rutile-type TiO2 with 2 substitutional Al on the Ti sublattice and 1 vacancy on the O sublattice per 8-formula-unit cell, pseudomorphic (110) film on MoO2, lowest-energy arrangement identified, space group P1, parent rutile axes, a ≤ b
functional: PBEsol
remark: not checked against measurements; undoped rutile TiO2 comes out much too soft; includes local shifts around the defects
average polar shift of Ti in the a direction: 0.013 angstrom
mean Ti polar displacement along the b axis: 0.018 angstrom
mean polar off-centring of titanium along the c axis: 0.022 angstrom